According to DFT (r2SCAN), P_Ru substitutional defect at the coincidence-site interface of RuAl(110) and cubic (3C) SiC(111) with Si termination (substituting on the most compressed Ru site, one solute atom per 1.64 nm², matched at 13:20 surface cells, rotated by 16.1°, SiC strained by 0.8% and -1.3%) (remark: not checked against measurements; an idealized interface, with no sites tried inside the SiC; the host has moments that may be an artifact) has an impurity segregation energy with respect to a substitutional lattice site in bulk RuAl (negative if bound) of -0.07 eV.
At the DFT (r2SCAN) level, Si substituting for Al at the Σ7 (321)[-111] symmetric tilt grain boundary in CsCl-type RuAl (replacing aluminum 2.9 Å from the grain-boundary plane, one solute atom for every 1.00 nm²) (remark: not checked against measurements) shows an impurity segregation energy with respect to a substitutional lattice site in bulk RuAl (negative if bound) of 0.12 eV.
According to DFT (r2SCAN), Si substituting for Ru at the metastable form of the coincidence interface of RuAl(110) with O-terminated α-quartz SiO2(0001) (one solute atom per 1.26 nm², matched at 10:6 surface cells, rotated by 0°, SiO2 strained by 1.1% and -1%) (remark: not checked against measurements; an idealized interface, with no sites tried inside the SiO2; the partner has distorted; the clean interface may be only metastable; may not be fully relaxed; the host has moments that may be an artifact; the interface was relaxed in a higher electronic state) has a segregation energy at the most stable site, relative to a substitutional site in bulk RuAl (negative = favorable segregation) of -2.96 eV.
According to DFT (r2SCAN), Al substituting for Ru at the coincidence interface of RuAl(110) with N-terminated TiN(111) (substituting for Ru 0.6 Å from the interface plane, one antisite atom per 1.64 nm², matched at 13:21 surface cells, rotated by 11.3°, TiN strained by 1.7% and -1.2%) (remark: not checked against measurements; an idealized interface, with no sites tried inside the TiN) has an impurity segregation energy with respect to a substitutional lattice site in bulk RuAl (negative if bound) of -1.16 eV.